SiO2 on InGaZnO4 (both amorphous), In atom (bonded to 5 O at 2.01 to 2.15 Å; 4.8 Å into the amorphous InGaZnO4 from the interface) in a stack by HSE06 ΔSCF (remark: atoms' shifts narrowly missed their lab check; one small model of the interface) -> In 3d binding energy shift relative to the average inside the amorphous InGaZnO4 -0.11 eV